Computed values

The Hf$_{Mg}$ defect in MgO (charge 0, spin 1, about C2h symmetry, nucleus: Mg with 6 O at 2.07 to 2.11 Å, 3.05 Å from the atom with the most spin, mean of 2 alike) was studied in r²SCAN on HSE06 geometries (remark: the sign means little, as η is near 1), where its C$_Q$(²⁵Mg) equals -2.40 MHz.

Within r²SCAN on HSE06 geometries, Mg$_{Al}$–N$_{O}$ in alpha-Al$_2$O$_3$ (R$\bar{3}$c) (charge +3, spin 1/2, about C1 symmetry, nucleus: Mg with 5 O at 1.89 to 2.16 Å and 1 N at 2.11 Å, part of the defect, 2.11 Å from the atom with the most spin) is found to have a C$_Q$(²⁵Mg) of -14.7 MHz and an atomic spin population (Voronoi partitioning) of 0.005 electrons.